Simulation summary

| Formula | Symmetry | System | Functional | Remark | Result |
|---|---|---|---|---|---|
| InGaZnO4 (indium gallium zinc oxide) | P2/m, No. 10 | O-W pair (O(i)–W(In)), Ga and Zn ordered in rows, charge +3, on the In site with 6 O at 2.17 to 2.23 Å and the O site with 1 Ga at 1.94 Å and 3 In at 2.21 to 2.23 Å, atom: O with 1 O at 1.44 Å and 1 W at 2.01 Å, part of the defect | r2SCAN | - | QTAIM atomic charge of O in the ground state -0.60 e |
| reaction AlF2I(g) + e⁻ → AlF2⁺(g) + I⁻(g) + e⁻ | - | - | ωB97M-V//ωB97X-D3(BJ) | not checked against measurements | 0 K thermochemical threshold energy 9.11 eV |
| Si(nPr)(OMe)3 adsorbed on bare Ru(0001) | - | coverage 0.63 per nm², intact | r2SCAN+rVV10 | - | shortest bond length between an O atom of the adsorbate and an Ru atom of the surface 2.24 Å; maximum change in Si–O bond length upon adsorption 0.033 Å; maximum change in C–O bond length upon adsorption 0.026 Å; maximum change in Si–C bond length upon adsorption -0.012 Å |
| HfO2:(La,F) in the polar Pca2₁ phase, 3.12% cation-site La and 1.56% anion-site F | - | zero stress, single Hf31LaO63F SQS, homogeneous polarization switching via Pbcm, O ions crossing the cation planes | HSE06 on r2SCAN+rVV10 geometries | not checked against measurements | ferroelectric switching barrier 188.5 meV per formula unit |
| gaseous toluene | - | - | binary-encounter-Bethe (BEB) theory on Hartree-Fock orbitals with an ωB97M-V threshold | not checked against measurements | total ionization cross section at an incident electron energy of 10 eV 0.388 Å²; total ionization cross section at an incident electron energy of 12 eV 1.14 Å²; total ionization cross section at an incident electron energy of 15 eV 2.47 Å²; total ionization cross section at an incident electron energy of 20 eV 5.60 Å²; total ionization cross section at an incident electron energy of 30 eV 10.4 Å²; total ionization cross section at an incident electron energy of 50 eV 14.5 Å² |
| freestanding (100)-oriented Hf0.5Zr0.5O2 thin film 2 cation layers thick, cut from the ferroelectric orthorhombic Pca2_1 phase | - | adsorbate-free, polar axis c, Hf and Zr ordered in alternate layers, +/− faces defined by the as-cleaved polarization | r2SCAN on r2SCAN+rVV10 geometries | not checked against measurements | energy of the parent bulk crystal relative to the bulk monoclinic (P21/c) phase 54.6 meV per cation |
| germanium dangling bond with three germanium neighbors after fluorine addition, close to the interface of HfO2 with Ge(001) | - | depth 0.4 Å in the Ge, upper (001) face against HfO2, interface 1 | HSE06 | one site in one model; the site was built around H, so may be tight; a lower structure may be missing; not checked against measurements | energy released on trapping interstitial fluorine from 7.1 Å inside the germanium (positive if bound, Fermi energy at the germanium valence band top) 2.59 eV; energy released on capture of an interstitial F atom from 7.1 Å inside the Ge with the Fermi level midway between the VBM and CBM of Ge 2.13 eV; binding energy relative to interstitial F at a depth of 7.1 Å in the Ge (positive if bound) with the Fermi level at the Ge conduction band minimum 1.47 eV |
| rutile-phase TiO2 | - | film orientation (001), coherent with RhO2 substrate, space group P42/mnm, ideal rutile basis with a ≤ b | PBEsol | not checked against measurements | a-axis length 4.467 Å; b-axis lattice constant 4.467 Å; lattice parameter c 2.997 Å; formula-unit volume 29.91 Å^3 |